Within PBEsol, tetragonal ordered AgTa0.5Nb0.5O3 in P4/mmm, No. 123 is found to have an atomic volume of 12 Å^3/atom. Within HSE12s, tetragonal ZrTaIr2 in P4/mmm, No. 123 is found to have a density of states N(E) averaged over approximately E_F ± 0.2 eV of 0.594 states/eV per atom and a mean Fermi speed of 4.562 10⁵ m/s. monoclinic CaCdI4 in C2/m, No. 12 was studied in HSEsol (remark: doubtful), where its hole effective mass m_h* harmonically averaged over directions equals 0.834 m_e. monoclinic MgBi2(001) in C2/m, No. 12 (8.6 Å film) was studied in LDA, where its surface energy γ equals 0.4 J/m^2. orthorhombic CrPdAs in Pnma, No. 62 was studied in MACE-MPA-0 (machine-learned potential) (remark: without LO-TO splitting), where its maximum zone-center phonon frequency (no LO-TO splitting) equals 239 cm^-1. BeZnCd8S4Te6 in Pm was studied in HSE06, where its computed E_gap equals 1.0 eV. tetragonal CaCo2Si2N(100) in I4/mmm, No. 139 (5.5 Å film) was studied in r2SCAN, where its density of states N(E) averaged over approximately E_F ± 0.2 eV equals 0.569 states/eV per atom. Within PBEsol+DMFT, a neutral Ni vacancy defect (v(Ni)) in orthorhombic NiPS in Pca2_1, No. 29 (24-atom cell) is found to have a maximum dynamically screened moment of a d shell in the paramagnetic state of 0.133 μB and a highest instantaneous on-site magnetic moment of the d electrons of 1.069 μB.